First-principles data

Calculations on a Ti-for-B substitution in cubic boron arsenide (F-43m, #216) (total magnetic moment 0 μB for q = +1 and 1 μB for q = 0, metastable configuration at q = 0) with DD-r²SCAN (remark: it has rearranged away from the named sites; such barriers missed their lab check, and real ones can be far lower) yield a Marcus barrier height for hole trapping at the defect with charge 0 of 0.61 eV. Calculations on a N interstitial complexed with a Sc-for-Ga substitution in wurtzite gallium nitride (N↑ − N↓ equivalent to 1 μB at q = +2 and 2 μB at q = +1) with HSE06 (remark: other motions may carry the capture; the carrier changes its orbital on the way; such barriers missed their lab check, and real ones can be far lower) yield an electron capture barrier from Marcus theory (initial charge state +2) of 0.35 eV. With r2SCAN, we obtain for a Zr-for-Ga substitution in zinc blende gallium phosphide (F-43m, #216) (N↑ − N↓ equivalent to 0 μB at q = +1 and 1 μB at q = 0) (remark: such barriers missed their lab check, and real ones can be far lower) an electron capture barrier from Marcus theory (initial charge state +1) of 1.30 eV. With HISS, we obtain for a B-for-Ge substitution in alpha-quartz germania (P3<sub>1</sub>21, #152) (N↑ − N↓ equivalent to 1 μB at q = 0 and 0 μB at q = -1) (remark: other motions may carry the capture; the carrier changes its orbital on the way; one vibration describes it poorly; such barriers missed their lab check, and real ones can be far lower) a Marcus barrier height for hole trapping at the defect with charge -1 of 0.08 eV. With r2SCAN, we obtain for a N-for-O substitution in HfO<sub>2</sub> (hafnia) (Pca2<sub>1</sub>, #29) (on O bonded to 3 Hf at 2.10 Å on average, magnetization 1 μB per cell at charge +2 and 0 μB per cell at charge +1, not the lowest-energy form at charge +2) (remark: from an extrapolated curve; such barriers missed their lab check, and real ones can be far lower) an electron capture barrier from Marcus theory (initial charge state +2) of 1.67 eV, a classical hole trapping barrier from configuration-coordinate potential energy curves, defect charge +1 before capture of 0.04 eV and a Marcus barrier height for hole trapping at the defect with charge +1 of 0.05 eV. With HSE06, we obtain for a Sc-for-Ce substitution in ceria (cerium dioxide) (Fm-3m, #225) (N↑ − N↓ equivalent to 2 μB at q = +1 and 1 μB at q = 0) (remark: the same atoms are lower as another defect; the carrier changes its orbital on the way; such barriers missed their lab check, and real ones can be far lower) an electron capture barrier from Marcus theory (initial charge state +1) of 0.66 eV and a Marcus barrier height for hole trapping at the defect with charge 0 of 0.02 eV. With DD-r²SCAN, we obtain for Hf on Ga's site next to a vacancy of O in beta-Ga2O3 (C2/m) (on the Ga site with 6 O neighbours at a mean 2.00 Å and the O site with 4 Ga neighbours at a mean 2.01 Å, net spin 1 μB at charge +2 and 0 μB at charge +1, in a metastable form at charge +2 and +1) (remark: one charge is never the lowest (negative U); the pair isn't bound at some charges; such barriers missed their lab check, and real ones can be far lower) an electron capture barrier from Marcus theory (initial charge state +2) of 0.26 eV. Calculations on a missing Ti atom in anatase (titanium dioxide) (total magnetic moment 1 μB for q = -1 and 0 μB for q = -2, metastable configuration at q = -2) with r2SCAN (remark: one charge is never the lowest (negative U); the host also self-traps holes; such barriers missed their lab check, and real ones can be far lower) yield a Marcus barrier height for hole trapping at the defect with charge -2 of 0.01 eV. Calculations on a missing O atom complexed with a missing O atom in HfZrO<sub>4</sub> (HZO) (Pc, #7) (O sites coordinated by 2 Hf + 2 Zr (mean bond 2.19 Å) and by 2 Hf + 2 Zr (mean bond 2.19 Å), magnetic moment 0 μB for q = 0 and 1 μB for q = -1, q = 0 in its metastable geometry) with HISS (remark: one charge is never the lowest (negative U); such barriers missed their lab check, and real ones can be far lower) yield an electron capture barrier from Marcus theory (initial charge state 0) of 0.00 eV. Calculations on C on O's site in MgO (Fm-3m) (net spin 3 μB at charge +1 and 2 μB at charge 0) with HSE06 (remark: such barriers missed their lab check, and real ones can be far lower) yield an electron capture barrier from Marcus theory (initial charge state +1) of 1.77 eV, a classical hole trapping barrier from configuration-coordinate potential energy curves, defect charge 0 before capture of 0.40 eV and a Marcus barrier height for hole trapping at the defect with charge 0 of 0.34 eV. Calculations on an interstitial Cu atom complexed with a B-for-Si substitution in alpha-quartz silica (N↑ − N↓ equivalent to 1 μB at q = +1 and 0 μB at q = 0) with DD-r²SCAN (remark: one vibration describes it poorly; such barriers missed their lab check, and real ones can be far lower) yield a Marcus barrier height for hole trapping at the defect with charge 0 of 2.23 eV. With HSE06, we obtain for an Au-for-Zr substitution in monoclinic zirconium dioxide (N↑ − N↓ equivalent to 0 μB at q = +1 and 1 μB at q = 0) (remark: one charge is never the lowest (negative U); the carrier changes its orbital on the way; one vibration describes it poorly; the host also self-traps holes; from an extrapolated curve; such barriers missed their lab check, and real ones can be far lower) a Marcus barrier height for hole trapping at the defect with charge 0 of 0.14 eV. With DD-r²SCAN, we obtain for a missing Ge atom complexed with a B-for-Ge substitution in zinc blende SiGe (F-43m, #216) (chemically ordered alloy, total spin moment of 0 μ_B in the -1 charge state and 1 μ_B in the -2 charge state, with the -1 state in a metastable geometry) (remark: the same atoms are lower as another defect; the spin is unsure; the pair isn't bound at some charges; other motions may carry the capture; such barriers missed their lab check, and real ones can be far lower) an electron capture barrier from Marcus theory (initial charge state -1) of 0.19 eV and a Marcus barrier height for hole trapping at the defect with charge -2 of 0.30 eV. With HSE06, we obtain for a Ga-for-Si substitution in 3C-silicon carbide (N↑ − N↓ equivalent to 1 μB at q = 0 and 0 μB at q = -1) (remark: from an extrapolated curve; such barriers missed their lab check, and real ones can be far lower) an electron capture barrier from Marcus theory (initial charge state 0) of 2.36 eV, a classical hole trapping barrier from configuration-coordinate potential energy curves, defect charge -1 before capture of 0.00 eV and a Marcus barrier height for hole trapping at the defect with charge -1 of 0.00 eV. Calculations on a Ru-for-Cd substitution in zinc blende cadmium telluride (total magnetic moment 3 μB for q = +1 and 4 μB for q = 0, metastable configuration at q = +1) with r2SCAN (remark: a lower electronic state was found; from an extrapolated curve; such barriers missed their lab check, and real ones can be far lower) yield an electron capture barrier from Marcus theory (initial charge state +1) of 0.81 eV, a classical hole trapping barrier from configuration-coordinate potential energy curves, defect charge 0 before capture of 0.00 eV and a Marcus barrier height for hole trapping at the defect with charge 0 of 0.00 eV. With HSE06, we obtain for a B substitutional complexed with an Au substitutional in diamond cubic silicon (N↑ − N↓ equivalent to 1 μB at q = +1 and 2 μB at q = 0) (remark: the spin is unsure; such barriers missed their lab check, and real ones can be far lower) an electron capture barrier from Marcus theory (initial charge state +1) of 1.76 eV and a Marcus barrier height for hole trapping at the defect with charge 0 of 0.08 eV. With HISS, we obtain for a C-for-Al substitution in alpha-aluminum oxide (R-3c, #167) (total magnetic moment 0 μB for q = -1 and 1 μB for q = -2, metastable configuration at q = -1) (remark: it has rearranged away from the named sites; one charge is never the lowest (negative U); one vibration describes it poorly; such barriers missed their lab check, and real ones can be far lower) a Marcus barrier height for hole trapping at the defect with charge -2 of 1.41 eV. Calculations on interstitial N in bixbyite In2O3 (Ia-3) (net spin 2 μB at charge +1 and 1 μB at charge 0) with DD-r²SCAN (remark: the host also self-traps holes; from an extrapolated curve; such barriers missed their lab check, and real ones can be far lower) yield a Marcus barrier height for hole trapping at the defect with charge 0 of 0.42 eV. Calculations on P on Ge's site next to a vacancy of Ge in diamond-cubic Ge (Fd-3m) (net spin 1 μB at charge 0 and 0 μB at charge -1) with HISS (remark: the spin is unsure; a lower electronic state was found; such barriers missed their lab check, and real ones can be far lower) yield a Marcus barrier height for hole trapping at the defect with charge -1 of 0.03 eV. Calculations on a missing O atom in zircon-type ZrSiO<sub>4</sub> (total magnetic moment 1 μB for q = -1 and 0 μB for q = -2, metastable configuration at q = -1) with r2SCAN (remark: the spin is unsure; a lower electronic state was found; from an extrapolated curve; such barriers missed their lab check, and real ones can be far lower) yield an electron capture barrier from Marcus theory (initial charge state -1) of 0.16 eV. With HSE06, we obtain for a missing Ga atom complexed with a C-for-As substitution in zinc blende gallium arsenide (F-43m, #216) (total magnetic moment 0 μB for q = 0 and 1 μB for q = -1, metastable configuration at q = -1) (remark: the same atoms are lower as another defect; the pair isn't bound at some charges; other motions may carry the capture; one vibration describes it poorly; such barriers missed their lab check, and real ones can be far lower) a Marcus barrier height for hole trapping at the defect with charge -1 of 0.28 eV. Calculations on a Pd-for-Ti substitution in tetragonal STO (I4/mcm, #140) (N↑ − N↓ equivalent to 1 μB at q = -1 and 2 μB at q = -2) with DD-r²SCAN (remark: depends on the cell's size; may include a distortion of the host itself; such barriers missed their lab check, and real ones can be far lower) yield an electron capture barrier from Marcus theory (initial charge state -1) of 0.01 eV and a Marcus barrier height for hole trapping at the defect with charge -2 of 0.27 eV. With DD-r²SCAN, we obtain for an interstitial O atom complexed with a P-for-Si substitution in beta-silicon nitride (N↑ − N↓ equivalent to 1 μB at q = 0 and 0 μB at q = -1) (remark: it has rearranged away from the named sites; such barriers missed their lab check, and real ones can be far lower) a Marcus barrier height for hole trapping at the defect with charge -1 of 0.42 eV. With HISS, we obtain for an O interstitial in hexagonal lanthana (N↑ − N↓ equivalent to 1 μB at q = +1 and 0 μB at q = 0) (remark: one charge is never the lowest (negative U); the carrier changes its orbital on the way; such barriers missed their lab check, and real ones can be far lower) an electron capture barrier from Marcus theory (initial charge state +1) of 2.50 eV.